Calculated properties

crystal, space group, case, method, isotropic ¹³C hyperfine coupling a [MHz], axial ¹³C hyperfine coupling b (A∥ = a + 2b) [MHz], net spin on the atom (in its Voronoi cell) [electrons]
4H-SiC, P63mc, "Ge on Si's site next to vanadium (V, which isn't a vacancy) on Si's site, 4H polytype, charge 0, spin 1/2, on the hexagonal site of Si and the quasi-cubic site of Si, about Cs symmetry, nucleus: C with 3 Si at 1.86 to 1.89 Å and 1 V at 1.95 Å, 1.95 Å from the atom with the most spin", PBEsol on HSE06 geometries, -14.1, -0.93, -0.005